Computed values

hexagonal YGa₃ (P6₃/mmc, No. 194) by r²SCAN -> E_f -0.58 eV atom⁻¹
tetragonal Ni₇Sn₂SiP₂ (I4/mmm, No. 139) by r²SCAN -> E_f -0.34 eV atom⁻¹
cubic MnNiRhIn (F-43m, No. 216) by r²SCAN -> E_f -0.37 eV atom⁻¹
Rb2YGaCl6 (R-3) by r2SCAN+rVV10 -> E_f -2.18 eV atom⁻¹